Computed values

1. trigonal TlPbRbBr₆ in P312, -0.75% equibiaxial strain in (112̄0): evGW0@r2SCAN calculated smallest direct gap 3.949 eV